Computed values

We ran SevenNet-0 (machine-learned potential) on Hg2SnGeAs4 in I-4, No. 82 and found that its shear modulus (Hill average) is 11.60 GPa, its Young's modulus (Hill average) is 32.13 GPa, its elastic constant C11 is 60.01 GPa, its elastic constant C12 is 40.38 GPa, its elastic constant C13 is 40.54 GPa and its elastic constant C33 is 56.18 GPa.